First-principles data

CpH* on Al-terminated NiAl(100); detailed balance with unit sticking on r²SCAN+rVV10//rev-vdW-DF2 (remark: the same calculation in rev-vdW-DF2 missed its lab check on binding energies); log10 of the desorption rate constant in s⁻¹ at 200 °C: -11.1; log10 of the desorption rate constant in s⁻¹ at 300 °C: -5.9; log10 of the desorption rate constant in s⁻¹ at 400 °C: -2.3
adsorbed cyclo[CH2CH2CH2CH2CH2CH2CHCH] on θ-phase CuAl2(101) with Al/Cu termination; detailed balance with unit sticking on r²SCAN+rVV10//rev-vdW-DF2 (remark: the same calculation in rev-vdW-DF2 missed its lab check on binding energies); log10 of the desorption rate constant in s⁻¹ at 200 °C: 8.9; log10 of the desorption rate constant in s⁻¹ at 300 °C: 10.2; log10 of the desorption rate constant in s⁻¹ at 400 °C: 11.1